First-principles data

## Sn3Zn3As4 (space group P-42m)
WC results
remark: doubtful
mean density of states in a window of roughly ±0.2 eV centred on EF: 0.255 states/eV per atom

## SrCaTa2O6 (space group P4/mmm)
PBE results
mean density of states in a window of roughly ±0.2 eV centred on EF: 0.246 states/eV per atom
isotropic shear modulus μ (Hill approximation): 67.70 GPa
Hill Young's modulus EH: 181.0 GPa
c11: 385.1 GPa
c12: 83.52 GPa
c13: 87.22 GPa

## Ge2C (space group Imm2)
PBEsol results
mean density of states in a window of roughly ±0.2 eV centred on EF: 0.062 states/eV per atom

## La2Au4AgPb (space group R-3m)
LDA (VWN) results
mean density of states in a window of roughly ±0.2 eV centred on EF: 0.401 states/eV per atom